First-principles data

According to r2SCAN+U+rVV10, K2MnInCl6 [P-1, no. 2] has an electrons per atom (filled shells, In 5p) of 1.1, an electrons per atom (filled shells, Cl 3p) of 5.6 and a band centre from the valence band top (filled shells, Cl 3p) of -3.19 eV.

According to DFT (r2SCAN), EuAl2S4 [Cccm] has an electrons per atom (filled shells, Eu 5d) of 1.2, an electrons per atom (filled shells, Eu 4f) of 7.0, a band centre from the valence band top (filled shells, Eu 4f) of -0.06 eV, an electrons per atom (filled shells, Al 3p) of 1.6, an electrons per atom (filled shells, S 3p) of 4.7 and a band centre from the valence band top (filled shells, S 3p) of -4.50 eV.

At the DFT (r2SCAN) level, HfFeRh4Zn2 [P4/mmm, no. 123] shows an electrons per atom (filled shells, Hf 5d) of 3.0, a band centre from the Fermi level (filled shells, Hf 5d) of -3.11 eV, an electrons per atom (filled shells, Fe 3d) of 6.4, a band centre from the Fermi level (filled shells, Fe 3d) of -3.66 eV, an electrons per atom (filled shells, Rh 4d) of 8.5 and a band centre from the Fermi level (filled shells, Rh 4d) of -2.55 eV.

At the DFT (r2SCAN) level, La2Mg3SiP6 [Pnma, no. 62] shows an electrons per atom (filled shells, La 5d) of 2.1, an electrons per atom (filled shells, La 4f) of 0.2, a band centre from the valence band top (filled shells, La 4f) of -1.40 eV, an electrons per atom (filled shells, Si 3p) of 2.4, an electrons per atom (filled shells, P 3p) of 4.2 and a band centre from the valence band top (filled shells, P 3p) of -2.37 eV.

At the DFT (r2SCAN) level, TiMnCu4In2 [P4/mmm, no. 123] shows an electrons per atom (filled shells, In 5s) of 1.3, a band centre from the Fermi level (filled shells, In 5s) of -6.78 eV, an electrons per atom (filled shells, In 5p) of 3.0 and a band centre from the Fermi level (filled shells, In 5p) of -3.45 eV.

According to r2SCAN+rVV10, La4Bi2SbSe [P2/m] has an electrons per atom (filled shells, La 5d) of 2.0, an electrons per atom (filled shells, La 4f) of 0.2, a band centre from the Fermi level (filled shells, La 4f) of -1.86 eV, an electrons per atom (filled shells, Bi 6s) of 1.6, a band centre from the Fermi level (filled shells, Bi 6s) of -10.72 eV and an electrons per atom (filled shells, Bi 6p) of 3.7.

According to r2SCAN+rVV10, C17H13AgClN3S [P-1, no. 2] has an electrons per atom (filled shells, H 1s) of 0.7, a band centre from the valence band top (filled shells, H 1s) of -6.15 eV, an electrons per atom (filled shells, S 3p) of 3.8, a band centre from the valence band top (filled shells, S 3p) of -4.07 eV, an electrons per atom (filled shells, Cl 3p) of 5.7 and a band centre from the valence band top (filled shells, Cl 3p) of -1.99 eV.

According to r2SCAN+rVV10, C8H8F4I2N2 [P21/c, no. 14] has an electrons per atom (filled shells, C 2p) of 2.6, a band centre from the valence band top (filled shells, C 2p) of -4.75 eV, an electrons per atom (filled shells, H 1s) of 0.7, a band centre from the valence band top (filled shells, H 1s) of -4.57 eV, an electrons per atom (filled shells, N 2p) of 3.6 and a band centre from the valence band top (filled shells, N 2p) of -2.51 eV.

At the DFT (r2SCAN) level, Sr2Ag2Au4Al [I4/mmm, no. 139] shows an electrons per atom (filled shells, Ag 4d) of 9.9, a band centre from the Fermi level (filled shells, Ag 4d) of -5.06 eV, an electrons per atom (filled shells, Au 5d) of 9.8, a band centre from the Fermi level (filled shells, Au 5d) of -4.68 eV, an electrons per atom (filled shells, Al 3p) of 2.7 and a band centre from the Fermi level (filled shells, Al 3p) of -3.25 eV.

At the DFT (r2SCAN) level, La2Mg3Ga2 [C2/m, no. 12] shows an electrons per atom (filled shells, La 5d) of 2.4, a band centre from the Fermi level (filled shells, La 5d) of -1.47 eV, an electrons per atom (filled shells, La 4f) of 0.1, a band centre from the Fermi level (filled shells, La 4f) of -1.03 eV, an electrons per atom (filled shells, Ga 4s) of 1.3 and a band centre from the Fermi level (filled shells, Ga 4s) of -6.11 eV.

According to r2SCAN+rVV10, C12H11NO3S2 [P-1] has an electrons per atom (filled shells, N 2p) of 2.9, a band centre from the valence band top (filled shells, N 2p) of -5.85 eV, an electrons per atom (filled shells, S 3p) of 3.8 and a band centre from the valence band top (filled shells, S 3p) of -2.79 eV.

According to DFT (r2SCAN), Y4Pd2O [I4/mmm, no. 139] has an electrons per atom (filled shells, Y 4d) of 1.9, a band centre from the Fermi level (filled shells, Y 4d) of -1.99 eV, an electrons per atom (filled shells, Pd 4d) of 9.2, a band centre from the Fermi level (filled shells, Pd 4d) of -3.39 eV, an electrons per atom (filled shells, O 2p) of 4.9 and a band centre from the Fermi level (filled shells, O 2p) of -5.94 eV.